compound, space group, case, theory, remark, result
reaction AlH3(N(CH3)3)* → AlH2(N(CH3)3)* + H* on Al/Sc-terminated Al3Sc(111) precovered with 2.5 Me-amd per nm², -, "2.03 nm² cell, Me-amd: N,N'-dimethylacetamidinate", harmonic transition-state theory on RPBE//rev-vdW-DF2, "the layer rearranges into a higher form than its reference, and a lower one may exist; may be too fast, as any rise to the separated fragments isn't counted", "log10 of the reactive sticking probability at 300 °C, assuming no blocking by the layer -7.4"
cubic Y2O3, "Ia-3, #206", "zirconium dopant on an yttrium site paired with a missing oxygen atom, lowest-energy configuration for each charge state", HSE, the spin is unsure; a doubtful electronic state; not checked against measurements, "ΔE_f (q = -1, E_F = E_VBM) at a hydrostatic volume change ΔV/V_0 = -1.5% 4 meV; ΔE_f (q = -1, E_F = E_VBM) at a hydrostatic volume change ΔV/V_0 = +1.5% -10 meV; formation energy shift for q = -1 at E_F = E_V under -2% in-plane biaxial strain on (001), energetically preferred orientation -44 meV; formation energy shift for q = -1 at E_F = E_V under +2% in-plane biaxial strain on (001), energetically preferred orientation -89 meV; formation energy at -1% strain under [110] uniaxial stress relative to the unstrained crystal, charge state -1, energetically most favourable orientation, Fermi level at the valence band maximum -40 meV; formation energy at +1% strain under [110] uniaxial stress relative to the unstrained crystal, charge state -1, energetically most favourable orientation, Fermi level at the valence band maximum -42 meV"
In-Ga-O in the amorphous phase (In:Ga at. ratio 1:5), -, "O atom (bonded to 1 In and 2 Ga; 2.82 Å from the defect) at an O vacancy (charge 0; the missing O was bonded to 1 In and 2 Ga; nearest metals In at 1.4 Å, Ga at 1.5 Å, Ga at 2.5 Å, In at 3.4 Å and Ga at 3.6 Å)", r²SCAN, such values missed their lab check; a learned potential made the glass, ¹⁷O C_Q 4.88 MHz; electric field gradient asymmetry parameter 0.24
wurtzite GaN, P63mc, "Be on Ga's site, charge 0, spin 1/2, about C3v symmetry, nucleus: Ga with 4 N at 1.93 to 1.95 Å, 1.94 Å from the atom with the most spin, mean of 3 alike", PBEsol on HSE06 geometries, the isotropic part lacks core polarization, isotropic hf interaction constant a of ⁶⁹Ga -71.1 MHz; axial hyperfine coupling constant b of ⁶⁹Ga (with A∥ = a + 2b) -1.36 MHz
Au, "Fm-3m, #225", "interstitial chlorine, ground-state configuration, Cl adjacent to 4 Au", r²SCAN, -, Cl Bader charge -0.34 e; QTAIM atomic basin volume of Cl 15.3 Å³
clean Ir(111), -, "ordered monolayer of the carboxylic acid C8H8O2 (R-COOH → RCOO* + ½ H2, R = benzyl), 3.93 molecules/nm², 2 per cell", BEEF-vdW on rev-vdW-DF2 geometries, this kind of calculation missed its lab check; such changes were mostly too negative, ΔΦ -1.66 eV
"bare tetragonal SrTiO3(001), TiO2-ended", -, "ordered monolayer of the carboxylic acid C13H26O2 (R-COOH → RCOO* + H*, R = dodecyl, H* on a surface anion), 3.3 molecules/nm², 1 per cell", rev-vdW-DF2, not checked against measurements, energy change per molecule on reaction of the gas with the uncoated surface (negative if energy is released) -3.10 eV; energy change per unit area on reaction of the gas with the uncoated surface (negative if energy is released) -10.2 eV/nm²
clean Mo(110), -, "C atom (bonded to 2 H, and to 3 Mo of the surface) of intact adsorbed CH2, θ = 0.89 nm⁻²", RPBE ΔSCF on r²SCAN+rVV10 geometries, not checked against measurements, work-function-corrected C 1s binding energy shift vs. C with 4 bonded H neighbours in CH4 vapour (Φ of the adsorbate-free surface added) -2.94 eV
an O vacancy with added S near the interface of amorphous Al2O3 on β-Ga2O3(-201), -, 1.1 Å into the β-Ga2O3 from interface 1, r²SCAN, one site in one model; not checked against measurements, "E_bind of S (isolated-atom reference, positive = stable against loss of the atom), same charge +2 with and without the atom 1.57 eV; E_bind of S (isolated-atom reference, positive = stable against loss of the atom), same charge +1 with and without the atom 2.54 eV; E_bind of S (isolated-atom reference, positive = stable against loss of the atom), same charge 0 with and without the atom 2.72 eV; binding energy (positive if bound) relative to a free S atom (Fermi level at the VBM of β-Ga2O3) 1.57 eV; binding energy (positive if bound) relative to a free S atom (Fermi level at mid-gap of β-Ga2O3) 2.72 eV; binding energy (positive if bound) relative to a free S atom (Fermi level at the CBM of β-Ga2O3) 2.72 eV"
scission of surface-bound CCHCHCCHC into surface-bound CCHCHC and CHC on the Al/Ru termination of RuAl(110), -, -, optB88-vdW//rev-vdW-DF2, the same calculation in rev-vdW-DF2 missed its lab check, activation energy (E_a) relative to the adsorbed reactant state 1.12 eV
A-La2O3, -, "hafnium dopant on a lanthanum site paired with a missing lanthanum atom, lowest-energy configuration for each charge state", HSE, the supercell may bias an open shell's anisotropy; not checked against measurements, "lowest principal value of the defect elastic dipole, q = -3, Fermi energy at the valence-band maximum (expansion positive) 2.1 eV; intermediate principal component of the defect elastic dipole in charge state -3, Fermi energy at the valence-band maximum, positive for a defect that expands the host 9.2 eV; maximum principal elastic dipole, charge -3, E_F − E_VBM = 0 (positive for expansion) 10.0 eV"
HfO2, "Pca2_1, #29", "indium dopant on a hafnium site, net spin moment: 1 μB for charge 0, 0 μB for charge -1", HSE, "the same atoms are lower as another defect; such barriers missed their lab check, and real ones can be far lower", "classical electron-capture energy barrier from the crossing of the configuration-coordinate curves, initial charge 0 1.91 eV"
"Si(100)-(2×1), with one H on each dimer atom", -, "band of the antisymmetric N-C stretch of CH3 bonded to N (2 modes per cell) at the reacting site after the step Si-H* + HfCp(NMe2)3 → Si-Hf(C5H5)(NMe2)2* + HNMe2, 1.2 nm² cell", GGA-PBEsol, the product may have lower forms, mean length of the bonds involved in the stretch 1.443 Å
amorphous In-Zn oxide (In:Zn = 2:1), -, "O atom (bonded to 3 In and 1 Zn; 2.74 Å from the defect) at an O vacancy (charge +2; the missing O was bonded to 2 In and 1 Zn; nearest metals Zn at 1.5 Å, In at 2.1 Å, Zn at 2.7 Å, In at 2.9 Å and Zn at 3.1 Å)", LAK on r²SCAN geometries, such values missed their lab check; a learned potential made the glass, ¹⁷O C_Q -2.78 MHz
layered hexagonal (held flat) Zn0.67Mg0.33O with In on 4.17% of the cation sites and compensating vacancies on 2.08% of the cation sites, -, "stress-free, one quasi-random Zn29Mg16In2O48 cell", HSE06 on r²SCAN+rVV10 geometries, not checked against measurements, "valence band offset relative to the wurtzite phase (anion-aligned) -0.02 eV; lowest unoccupied level relative to that of the wurtzite phase, aligned at the anions 0.11 eV"
Al, "Fm-3m, #225", "O adatom on the (111) surface, unreconstructed vicinal (332), close-packed B-type steps (triangular microfacet), terrace width 13.1 Å, one O per 8.5 Å of step length, O in an fcc site at the step, bound to 2 terrace and 1 step-foot Al", GGA-PBEsol, not checked against measurements, energy relative to the most stable terrace site 0.11 eV